[PBE] TlAuTe2 in P4/mbm: crystallographic density Dx = 8.04 g cm⁻³, E_hull (compound itself excluded from the hull) = -3 meV per atom, cohesive energy = 2.65 eV/atom, N(EF) = 0.03 per eV per atom